Computed values

* PbCa₄GeO₈ (Cmmm, No. 65): DFT-HSE06 mean distance from Pb to its 6 nearest neighbours 2.087 Å
* Pb₃SnMgSe₅ (Cm, No. 8): DFT-HSE06 mean distance from Pb to its 6 nearest neighbours 3.076 Å, mean distance from Sn to its 6 nearest neighbours 3.037 Å